Computed values

HfLiPbRh in F-43m was studied in PBEsol+DMFT, where its long-time d-shell moment in the paramagnet (maximum over sites) equals 0.040 Bohr magnetons and its largest instantaneous d-shell magnetic moment equals 1.184 Bohr magnetons. AuPdZr$_4$ in P4/mmm was studied in PBEsol+DMFT, where its long-time d-shell moment in the paramagnet (maximum over sites) equals 0.026 Bohr magnetons, its largest instantaneous d-shell magnetic moment equals 0.786 Bohr magnetons and its quasiparticle mass enhancement equals 1.006. Within PBEsol+DMFT, NiPRu in F-43m is found to have a long-time d-shell moment in the paramagnet (maximum over sites) of 0.070 Bohr magnetons, a largest instantaneous d-shell magnetic moment of 1.454 Bohr magnetons and a quasiparticle mass enhancement of 1.192. Mn$_2$SiSnY in Cmcm was studied in PBEsol+DMFT, where its long-time d-shell moment in the paramagnet (maximum over sites) equals 3.161 Bohr magnetons and its largest instantaneous d-shell magnetic moment equals 3.402 Bohr magnetons. Au$_9$HfTi$_2$ in P-3m1 was studied in PBEsol+DMFT, where its long-time d-shell moment in the paramagnet (maximum over sites) equals 1.343 Bohr magnetons, its largest instantaneous d-shell magnetic moment equals 1.972 Bohr magnetons and its quasiparticle mass enhancement equals 1.905. MoRuP in P-62m was studied in PBEsol+DMFT, where its long-time d-shell moment in the paramagnet (maximum over sites) equals 0.274 Bohr magnetons, its largest instantaneous d-shell magnetic moment equals 1.795 Bohr magnetons and its quasiparticle mass enhancement equals 1.222. Within PBEsol+DMFT, 3R-AlCuO$_2$ (+1% (10-10) biaxial strain) is found to have a long-time d-shell moment in the paramagnet (maximum over sites) of 0.005 Bohr magnetons and a largest instantaneous d-shell magnetic moment of 0.357 Bohr magnetons. Within PBEsol+DMFT, Cl$_4$KPdRb in Pmmm is found to have a long-time d-shell moment in the paramagnet (maximum over sites) of 0.000 Bohr magnetons and a largest instantaneous d-shell magnetic moment of 0.806 Bohr magnetons. Within PBEsol+DMFT, CoN$_2$S$_2$Si$_2$ in C2/m (2 GPa) is found to have a long-time d-shell moment in the paramagnet (maximum over sites) of 1.088 Bohr magnetons and a largest instantaneous d-shell magnetic moment of 1.427 Bohr magnetons. Within PBEsol+DMFT, Fe6Ga3AlV2 in Immm is found to have a long-time d-shell moment in the paramagnet (maximum over sites) of 0.387 Bohr magnetons, a largest instantaneous d-shell magnetic moment of 1.742 Bohr magnetons and a quasiparticle mass enhancement of 1.485. Ti2Zr2N in P4/mmm was studied in PBEsol+DMFT, where its long-time d-shell moment in the paramagnet (maximum over sites) equals 0.141 Bohr magnetons, its largest instantaneous d-shell magnetic moment equals 1.572 Bohr magnetons and its quasiparticle mass enhancement equals 1.104. Within PBEsol+DMFT, Cl$_4$InMoO in C2 is found to have a long-time d-shell moment in the paramagnet (maximum over sites) of 0.864 Bohr magnetons and a largest instantaneous d-shell magnetic moment of 1.703 Bohr magnetons. MnNi$_5$ in Cmmm was studied in PBEsol+DMFT, where its long-time d-shell moment in the paramagnet (maximum over sites) equals 3.483 Bohr magnetons and its largest instantaneous d-shell magnetic moment equals 3.655 Bohr magnetons. Within PBEsol+DMFT, AuNbZn in Cmcm is found to have a long-time d-shell moment in the paramagnet (maximum over sites) of 0.287 Bohr magnetons, a largest instantaneous d-shell magnetic moment of 1.840 Bohr magnetons and a quasiparticle mass enhancement of 1.199. Fe$_2$NiPt$_3$ in C2/m was studied in PBEsol+DMFT, where its long-time d-shell moment in the paramagnet (maximum over sites) equals 2.677 Bohr magnetons and its largest instantaneous d-shell magnetic moment equals 2.879 Bohr magnetons. Within PBEsol+DMFT, Co$_2$FeNNi in P4/mmm is found to have a long-time d-shell moment in the paramagnet (maximum over sites) of 2.135 Bohr magnetons and a largest instantaneous d-shell magnetic moment of 2.526 Bohr magnetons. Within PBEsol+DMFT, Na$_4$Ni$_3$Pd$_3$ in Cm is found to have a long-time d-shell moment in the paramagnet (maximum over sites) of 0.949 Bohr magnetons and a largest instantaneous d-shell magnetic moment of 1.045 Bohr magnetons. L10 PtV was studied in PBEsol+DMFT, where its long-time d-shell moment in the paramagnet (maximum over sites) equals 0.343 Bohr magnetons, its largest instantaneous d-shell magnetic moment equals 1.944 Bohr magnetons and its quasiparticle mass enhancement equals 1.395. Within PBEsol+DMFT, CHfN$_3$Nb$_3$ in I4mm is found to have a long-time d-shell moment in the paramagnet (maximum over sites) of 0.114 Bohr magnetons, a largest instantaneous d-shell magnetic moment of 1.621 Bohr magnetons and a quasiparticle mass enhancement of 1.107. Ni$_2$Si$_2$Zr in I4/mmm was studied in PBEsol+DMFT, where its long-time d-shell moment in the paramagnet (maximum over sites) equals 0.059 Bohr magnetons, its largest instantaneous d-shell magnetic moment equals 0.966 Bohr magnetons and its quasiparticle mass enhancement equals 1.139. GaHf$_2$Mn$_3$ in R-3m (-0.5% (0001) biaxial strain) was studied in PBEsol+DMFT, where its long-time d-shell moment in the paramagnet (maximum over sites) equals 0.690 Bohr magnetons, its largest instantaneous d-shell magnetic moment equals 2.134 Bohr magnetons and its quasiparticle mass enhancement equals 1.645. Within PBEsol+DMFT, MoSi2-type PdZr$_2$ ([110]–[001] shear strain: +4.5%) is found to have a long-time d-shell moment in the paramagnet (maximum over sites) of 0.026 Bohr magnetons, a largest instantaneous d-shell magnetic moment of 0.796 Bohr magnetons and a quasiparticle mass enhancement of 1.008. CoFeGeV in F-43m (in the VFeCoSi lattice) was studied in PBEsol+DMFT, where its long-time d-shell moment in the paramagnet (maximum over sites) equals 0.631 Bohr magnetons, its largest instantaneous d-shell magnetic moment equals 1.780 Bohr magnetons and its quasiparticle mass enhancement equals 2.049. In2CuGa3O6 in C2/m (+1.5% biaxial strain in the (001) plane) was studied in PBEsol+DMFT, where its long-time d-shell moment in the paramagnet (maximum over sites) equals 0.013 Bohr magnetons, its largest instantaneous d-shell magnetic moment equals 0.307 Bohr magnetons and its quasiparticle mass enhancement equals 1.001. Co$_2$Ge$_2$In in P-3m1 was studied in PBEsol+DMFT, where its long-time d-shell moment in the paramagnet (maximum over sites) equals 0.112 Bohr magnetons, its largest instantaneous d-shell magnetic moment equals 1.358 Bohr magnetons and its quasiparticle mass enhancement equals 1.356. Within PBEsol+DMFT, S$_3$Se$_3$Sn$_2$Ti in P3m1 is found to have a long-time d-shell moment in the paramagnet (maximum over sites) of 0.030 Bohr magnetons and a largest instantaneous d-shell magnetic moment of 1.431 Bohr magnetons. Within PBEsol+DMFT, Ca4Co in Pm-3m is found to have a long-time d-shell moment in the paramagnet (maximum over sites) of 0.442 Bohr magnetons, a largest instantaneous d-shell magnetic moment of 1.236 Bohr magnetons and a quasiparticle mass enhancement of 1.340. AlMoN$_2$ in P3m1 was studied in PBEsol+DMFT, where its long-time d-shell moment in the paramagnet (maximum over sites) equals 0.285 Bohr magnetons, its largest instantaneous d-shell magnetic moment equals 1.787 Bohr magnetons and its quasiparticle mass enhancement equals 1.177. Within PBEsol+DMFT, IrTiYZn in F-43m is found to have a long-time d-shell moment in the paramagnet (maximum over sites) of 0.295 Bohr magnetons, a largest instantaneous d-shell magnetic moment of 1.671 Bohr magnetons and a quasiparticle mass enhancement of 1.205. Within PBEsol+DMFT, NbZr3N4 in Pmmm is found to have a long-time d-shell moment in the paramagnet (maximum over sites) of 0.119 Bohr magnetons, a largest instantaneous d-shell magnetic moment of 1.607 Bohr magnetons and a quasiparticle mass enhancement of 1.054. Within PBEsol+DMFT, TiZr2N in Immm is found to have a long-time d-shell moment in the paramagnet (maximum over sites) of 0.156 Bohr magnetons, a largest instantaneous d-shell magnetic moment of 1.551 Bohr magnetons and a quasiparticle mass enhancement of 1.087. Cl$_6$MnNaSc in P312 was studied in PBEsol+DMFT, where its long-time d-shell moment in the paramagnet (maximum over sites) equals 4.870 Bohr magnetons and its largest instantaneous d-shell magnetic moment equals 4.882 Bohr magnetons.